formula	space group	system	method	remark	result
rhombohedral V2ZnN	R-3m	-	DFT (PBEsol)	-	single-crystal elastic constant C13 118.3 GPa; single-crystal elastic constant C33 298.4 GPa; single-crystal elastic constant C44 100.4 GPa; free-carrier plasma energy averaged over all directions 4.100 eV; in-plane Drude plasma frequency 3.837 eV; c-axis unscreened plasma energy 4.581 eV
monoclinic Sr3Ag2Zn	P2/m	-	HSE12	-	density of states within about 0.4 eV of the Fermi energy 0.658 states/eV per atom
GaSnSe3	P-31m	-0.75% biaxial strain in the (0001) plane	HSE06+D3(BJ)	-	calculated smallest direct gap 1.121 eV; strain energy E_s 1.377 meV per atom; average of the two in-plane principal stresses (tension taken as positive) -1.196 GPa
orthorhombic Al2B3N5	Imm2	-2% biaxial strain in the (001) plane	DFT (r2SCAN)	without LO-TO splitting	highest-frequency Γ mode without LO–TO splitting 1084 cm^-1
orthorhombic arsenic pentaselenide (As2Se5)	Fdd2	-	DFT (PBEsol)	-	hole conductivity effective mass (directional harmonic mean) 1.877 mₑ
monoclinic CaNiSi2	C2/m	-	hybrid DFT (HSE06)	-	calculated band gap E_g 0.0 eV
tetragonal FePt2Cd	P4/mmm	-	SOGGA	-	formation energy per atom -0.2 eV/atom
rhombohedral ScPt2Ga4	R-3m	-	vdW-DF3-opt2	-	density of states within about 0.2 eV of the Fermi energy 0.246 states/eV per atom
Ni3Se4O2	R3	-	rVV10	-	incompressibility 79 GPa
monoclinic ordered Ca2SiSe3.5S0.5	Pm	-	DFT (r2SCAN)	-	static dielectric constant ε_0 13
trigonal TaWSe3Te	P3m1	-	DFT (LDA)	-	density of states within about 0.2 eV of the Fermi energy 0.685 states/eV per atom
Mo2IrNi	P4/mmm	-	DFT (r2SCAN)	-	density of states within about 0.2 eV of the Fermi energy 0.659 states/eV per atom; average v_F 4.417 10⁵ m/s; G_VRH 138.5 GPa; VRH-averaged elastic modulus E 358.8 GPa; single-crystal elastic constant C11 390.2 GPa; single-crystal elastic constant C12 257.0 GPa
cubic NaKS	F-43m	-	DFT (PBEsol)	-	volume per atom 28 Å^3/atom
monoclinic ordered Y2Hf0.5Zr0.5N3	C2/m	-	HSEsol	-	volume per atom 13 Å^3/atom
Ca2IrSi	Amm2	-	DFT (PBEsol)	-	density of states within about 0.2 eV of the Fermi energy 0.537 states/eV per atom; average v_F 3.790 10⁵ m/s; G_VRH 24.17 GPa; VRH-averaged elastic modulus E 63.35 GPa; free-carrier plasma energy averaged over all directions 3.451 eV; ρ_0λ averaged over transport directions 19.60 10⁻¹⁶ Ω m²
Sn4Se3S3	P2/m	-	r²SCAN+rVV10	-	formation energy per atom -0.5 eV/atom
trigonal FrRbAg2Te2	P-3m1	+2.25% shear strain between [11-20] and [1-100]	DFT (r2SCAN)	-	calculated band gap E_g 0.8 eV
hexagonal MoAl	P63/mmc	-	optB88-vdW	-	density of states within about 0.2 eV of the Fermi energy 0.686 states/eV per atom; average v_F 5.672 10⁵ m/s
rhombohedral ScCdAlO4	R3m	-	HSE12s	-	calculated band gap E_g 3.9 eV
orthorhombic GaAl2NP2	Imm2	-	PET-OMAD-S+D3(BJ) (machine-learned potential)	-	volume per atom 16 Å^3/atom
cubic Ti2MoAu	Fm-3m	-	MACE-MPA-0 (machine-learned potential)	-	volume per atom 16 Å^3/atom
monoclinic Sr2Sc3InO8	Cm	-	DFT (PBEsol)	-	incompressibility 149 GPa
hexagonal sodium peroxide (NaO)	P63/mmc	at 4.5 GPa	DFT (PBEsol)	-	static dielectric constant ε_0 6
orthorhombic ordered Ga0.2In0.8P0.4As0.6	Imm2	-	SevenNet-l3i5+D3(BJ) (machine-learned potential)	without LO-TO splitting	highest-frequency Γ mode without LO–TO splitting 335 cm^-1
Cs2PtF2Br2	Pmm2	-	DFT (PBEsol)	-	volume per atom 31 Å^3/atom
tetragonal NaLiAg2HfS4	P-42m	-2% biaxial strain in the (001) plane	rev-vdW-DF2	-	volume per atom 24 Å^3/atom
Ag5InSb	P4/mmm	-	BEEF-vdW	-	formation energy per atom 0.1 eV/atom
tetragonal NbW3	P4/mmm	-	DFT (r2SCAN)	-	volume per atom 16 Å^3/atom
tetragonal ordered ZnS0.5Se0.5	P-4m2	-	SG4	-	volume per atom 21 Å^3/atom
trigonal CsCdSbCl6	P312	-	PET-OMat-S (machine-learned potential)	-	lowest ω_opt(Γ) (< 0 if imaginary) 30.77 cm^-1
tetragonal Sr2PdZnN	P4/mmm	-	hybrid DFT (HSE06)	-	lowest ω_opt(Γ) (< 0 if imaginary) 43.85 cm^-1
tetragonal Sc6CuAuIn4	I4/mmm	+1.5% biaxial strain in the (001) plane	DFT (r2SCAN)	-	out-of-plane strain ε_⊥ for the (001) orientation -2.126 %